Calculated properties

When the gas-phase abstraction Rh(C2H4)2(acac) + OH → Rh(CH3C(O)CHC(CH2)O)(C2H4)2 + H2O (acac: acetylacetonate) is calculated with ωB97M-V//ωB97X-D3(BJ), the κ_Eckart (highest TS, 100 °C) is 1.5, the κ_Eckart (highest TS, 200 °C) is 1.3, the κ_Eckart (highest TS, 300 °C) is 1.2 and the κ_Eckart (highest TS, 400 °C) is 1.1.
We ran ωB97M-V//ωB97X-D3(BJ) on OH⁻ formation from Fe(OH)2 by gas-phase DEA with loss of neutral Fe(OH) (remark: not checked against measurements; a ground state's spin is unsure) and found that its thermochemical threshold at 0 K is 2.96 eV.
We ran r2SCAN+rVV10//rev-vdW-DF2 on Ni(iPr-amd)2 adsorbed on Ni/Si-terminated NiSi(111) precovered with 2.6 Si per nm² (1.54 nm² cell, iPr-amd: N,N'-diisopropylacetamidinate) (remark: the same calculation in rev-vdW-DF2 missed its lab check on clean surfaces; the surface itself rearranges; the layer rearranges into a higher form than its reference, and a lower one may exist) and found that its ΔE_ads (negative for stable adsorption) is -3.57 eV.
When the reaction Al(CH3)2Cl2* → Al(CH3)Cl2* + CH3* on Al-terminated Al3Ti(110) is calculated with rev-vdW-DF2 (remark: this method missed its lab check), the activation energy from the adsorbed reactant is 1.05 eV.
When SiO on Si-terminated TaSi2(10-12) is calculated with detailed balance with unit sticking on rev-vdW-DF2 (remark: this method missed its lab check on binding energies), the log10 of the rate constant for desorption in s⁻¹ at 200 °C is -11.3, the log10 of the rate constant for desorption in s⁻¹ at 300 °C is -6.5 and the log10 of the rate constant for desorption in s⁻¹ at 400 °C is -3.1.
We ran RPBE//r2SCAN+rVV10 on the etch step (*Ge)3GeCl + H2O(g) + H2O(g) → (*Ge)3Ge(OH) + HCl(g) + H2O(g) (H2O replacing Cl, with a second H2O as the proton's relay) on Ge(111), with one Cl on each top Ge atom (1.25 nm² cell) (remark: r2SCAN+rVV10 missed its lab check on barriers; a lower path may exist) and found that its ΔE‡ relative to the adsorbed reactants is 1.36 eV, its E_TS (relative to separated reactants) is 1.31 eV, its E_a,rev (from adsorbed products) is 1.06 eV and its overall energy barrier (largest increase from any state to a subsequent one, including desorption) is 1.36 eV.
When the La vacancy (V(La)) in hexagonal lanthanum(III) oxide [P-3m1] (charge 0, spin 1/2, about C1 symmetry, nucleus: La with 8 O at 2.32 to 2.91 Å, 2.84 Å from the atom with the most spin) is calculated with DD-PBE0 on HSE06 geometries (remark: a lower, rearranged state exists; the state is in doubt), the integrated spin magnetization in the atom's Voronoi volume is -0.001 electrons.
When the reaction C (second layer) + Si (top layer) → C (top layer) + Si (second layer) (direct exchange between the top two layers; the two bonded atoms swap places directly, with no adatom or vacancy to help) on Cl-covered Si(001)-2×1 (2.36 nm² cell) is calculated with RPBE//r2SCAN+rVV10 (remark: not checked against measurements), the activation energy is 3.13 eV and the reverse reaction barrier measured from an intermediate is 1.86 eV.
When interstitial P in rutile GeO2 [P42/mnm] is calculated with r2SCAN, the Bader charge on P for defect charge state q = +5 is 3.87 e and the Bader charge on P for defect charge state q = +3 is 2.75 e.
We ran ωB97X-D3(BJ) on gaseous Co(MeCp)⁺ (quartet, cation of: (methylcyclopentadienyl)cobalt) and found that its Hirshfeld atomic charge of Co is 0.66 e, its Hirshfeld partial charge of the methylcyclopentadienyl (MeCp) ligand is 0.34 e, its Hirshfeld spin on Co is 2.51 and its Hirshfeld-partitioned spin population of the methylcyclopentadienide ligand is 0.49.
We ran transition-state theory on r2SCAN+rVV10 on the reaction N-H* + Hf(OiPr)4 → N-Hf(OiPr)3* + iPrOH (Hf(OiPr)4 = tetraisopropoxohafnium) at a full inhibitor layer of acetylacetone (enol) (bound by Hacac + NH2* → C5H7O2* + NH3; 3.4 per nm²), less one molecule per cell, on a-Si3N4 with 4.3 NH2/nm² and 4.3 NH/nm² (1.16 nm² periodic slab, gas held at 10 Pa) (remark: not checked against measurements; from a constrained structure, not a true saddle; its edge-sharing tetrahedra may be unusually reactive; one patch of a glass that a learned potential made; the slab has a lower form; with estimated vibrations) and found that its log10 of the probability of reaction per gas-surface collision at 250 °C is -23.4.
We ran r2SCAN on carbon [Fd-3m] (one-dimensional strain normal to (100), laterally clamped) and found that its d(C–C) (most elongated C–C bond, tensile strain ε = 15%) is 1.622 Å, its d(C–C) (most elongated C–C bond, tensile strain ε = 18%) is 1.639 Å, its d(C–C) (most elongated C–C bond, tensile strain ε = 21%) is 1.656 Å, its d(C–C) (most elongated C–C bond, tensile strain ε = 24%) is 1.673 Å, its d(C–C) (most elongated C–C bond, tensile strain ε = 27%) is 1.691 Å and its d(C–C) (most elongated C–C bond, tensile strain ε = 30%) is 1.709 Å.
When a slab model of the tetragonal HfO2 (001) surface (P42/nmc, free-standing, 6 cation layers) (orientation given for a 3.6 × 3.6 × 5.2 Å bulk cell, each surface carrying 4 adsorbed H2O per 25 Å²) is calculated with LDA on r2SCAN+rVV10 geometries (remark: not checked against measurements), the energy of the parent bulk crystal relative to the bulk monoclinic (P21/c) phase is 114.6 meV per cation.
We ran PBE0-D3(BJ)//ωB97X-D3(BJ) on the reactant complex of the gas-phase reaction WCl5 + Si(OCH3)(OSiH3)3 → W(CH3O)Cl4 + SiCl(OSiH3)3 (doublet; second reactant: a molecular model of a methoxy group; surface modeled: silica) (remark: not checked against measurements; strong spin-orbit coupling is left out) and found that its ΔH_298 with respect to the isolated reactants is -72.8 kJ mol⁻¹.
We ran r2SCAN+rVV10 on polar Pca2₁ Hf0.5Zr0.5O2 containing Mg on 6.25% of cation sites together with compensating O-site vacancies on 3.12% of O sites ((001) film, biaxial strain ε = 0%, one quasi-random cation arrangement in a Hf15Zr15Mg2O62 cell) and found that its density is 7.895 g cm⁻³ and its effective polar optical phonon frequency is 298 cm⁻¹.
We ran r2SCAN+rVV10//rev-vdW-DF2 on CH3C(CH3)NH on W(110) (remark: the same calculation in rev-vdW-DF2 missed its lab check) and found that its ΔE_ads (negative for stable adsorption) is -2.53 eV and its formation energy E_f with respect to gaseous CH4, NH3 and H2 is 0.99 eV.